Simulation summary

According to PET-OMat-S (machine-learned potential), PtRu3 [Pm-3m] has a volume of 14.2 Å³/atom.
According to PBEsol, MoNbCu3Al3 [P4mm] has a volume of 14.1 Å³/atom.